Compound, Functional, Remark, Result
TiZn on amorphous ZrO2, r2SCAN with HSE06 band edges, a learned potential made the glass; doubtful, Schottky barrier to the valence band 4.052 eV
"HfSi2/Si(111) Schottky contact, with interfacial Au", r2SCAN with HSE06 band edges, this method failed its lab check, Schottky barrier to the conduction band 0.60 eV; Schottky barrier to the valence band 0.52 eV